crystal  system  theory  remark  result
polar o-phase of ZrO₂ (Pca2₁)  on a (101) polar-phase template at +3% epitaxial strain, each phase in its own minimum-energy orientation  DFT (r2SCAN)  not checked against measurements  calculated VBM–CBM gap 4.35 eV
polar orthorhombic (Pca21) Hf0.5Zr0.5O2 with Zn on 6.25% of the cation sites and W on 6.25% of the cation sites  stress-free, one quasi-random Hf14Zr14Zn2W2O64 cell  DFT (r2SCAN)  not checked against measurements  calculated VBM–CBM gap (counting any defect levels) 2.90 eV
polar Pca2₁ HfO₂ containing Mg on 3.12% of cation sites together with compensating O-site vacancies on 1.56% of O sites  (001) film, εxx = εyy = +2%, single SQS cell (Hf₃₁MgO₆₃)  DFT (r2SCAN)  not checked against measurements  calculated VBM–CBM gap (counting any defect levels) 4.27 eV
rocksalt-structured AlN with 8.33% of its cation sites taken by Sr and 8.33% by Ti  zero stress, one Al₄₀Sr₄Ti₄N₄₈ special quasirandom structure (SQS)  HSE06 on r²SCAN+rVV10 geometries  this method missed its lab check  calculated VBM–CBM gap (counting any defect levels) 2.68 eV
wurtzite ZnS containing 16.7 at.% magnesium relative to total cations  zero pressure, single Zn₄₀Mg₈S₄₈ SQS realization, lowest switching path found with all atoms free to move independently, 48 f.u.  HSE06 on r²SCAN+rVV10 geometries  -  calculated VBM–CBM gap (at the transition state) 3.55 eV
Al/H co-substituted tetragonal ZrO₂ of space group P42/nmc, with Al on 6.25% of cation sites and H on 3.12% of anion sites  zero stress, one Zr₃₀Al₂O₆₂H₂ special quasirandom structure (SQS)  hybrid DFT (HSE06)  not checked against measurements; the tetragonal cell is distorted, and is tetragonal only on average  calculated VBM–CBM gap (counting any defect levels) 5.55 eV
a bilayer of H-MoSTe (Te-Mo-S from the bottom) on H-MoSTe (S-Mo-Te from the bottom) in AbA CbC stacking  sites lettered from the bottom, anions in capitals  HSE06 on r²SCAN+rVV10 geometries  not checked against measurements  calculated VBM–CBM gap 1.44 eV
ZrO₂ (Pca2₁) doped with Sn at 6.25% of the cation sublattice  (001) film with εxx = εyy = +2% in the film plane, one Zr₃₀Sn₂O₆₄ SQS supercell, all polar units switched together via the tetragonal phase  HSE06 on r²SCAN+rVV10 geometries  the band's highest image may be no saddle; the tetragonal structure is no minimum here, so the path may pass by others  calculated VBM–CBM gap (at the transition state) 5.54 eV
Sc,V-codoped polar orthorhombic HfO₂ (Pca2₁) with 9.38% Sc and 9.38% V on the cation sites  zero stress, one Hf₂₆Sc₃V₃O₆₄ special quasirandom structure (SQS)  DFT (PBEsol)  not checked against measurements  calculated VBM–CBM gap (counting any defect levels) 1.67 eV
bilayer of GaSe-type Ga2SeTe (Te-Ga-Ga-Se from the bottom) on ZrSe2 in AbC AbbA stacking  site letters run upward, cations lowercase and anions uppercase, layers constrained to equal in-plane lattice constants  r²SCAN+rVV10  not checked against measurements; rough, as the gap is nearly or fully closed  calculated VBM–CBM gap 0.13 eV
antipolar orthorhombic (Pbca) Hf0.5Zr0.5O2 with Be on 3.12% of the cation sites and compensating vacancies on 1.56% of the O sites  clamped to the polar phase's (001) plane at 0% biaxial strain, in its own lowest orientation, one quasi-random Zr16Hf15BeO63 cell  DFT (LDA)  not checked against measurements  calculated VBM–CBM gap (counting any defect levels) 3.88 eV
layered hexagonal (held flat) AlN with Zr on 6.25% of the cation sites and compensating vacancies on 2.08% of the cation sites  clamped to the wurtzite phase's (0001) plane at 0% biaxial strain, one quasi-random Al44Zr3N48 cell  DFT (r2SCAN)  the same calculation in HSE06 missed its lab check  calculated VBM–CBM gap (counting any defect levels) 2.85 eV
rutile TiO2 with 1 In for Ti and 1 interstitial Li in 16 formula units  lowest arrangement found, stress-free, space group P1  DFT (LDA)  not checked against measurements; the rutile cell can't hold a distortion that may lower it  calculated VBM–CBM gap 1.96 eV
polar Pca2₁ Hf₀.₅Zr₀.₅O₂ containing Ba on 3.12% of cation sites together with compensating O-site vacancies on 1.56% of O sites  (111) film, +2% biaxial strain, one Zr₁₆Hf₁₅BaO₆₃ SQS, lowest-barrier unconstrained switching path found, 32 f.u.  HSE06 on r²SCAN+rVV10 geometries  the saddle is unconfirmed  calculated VBM–CBM gap (at the transition state) 5.62 eV
Hf₀.₅Zr₀.₅O₂ (Pca2₁) doped with Ti at 12.5% of the cation sublattice  (001) film, 0% biaxial strain, one Hf₁₄Zr₁₄Ti₄O₆₄ SQS, lowest-barrier unconstrained switching path found, 32 f.u.  HSE06 on r²SCAN+rVV10 geometries  -  calculated VBM–CBM gap (at the transition state) 4.94 eV
polar Pca2₁ Hf₀.₅Zr₀.₅O₂ containing Lu on 6.25% of cation sites together with compensating O-site vacancies on 1.56% of O sites  (001) film, 0% biaxial strain, one Hf₁₅Zr₁₅Lu₂O₆₃ SQS, lowest-barrier unconstrained switching path found, 32 f.u.  HSE06 on r²SCAN+rVV10 geometries  -  calculated VBM–CBM gap (at the transition state) 5.25 eV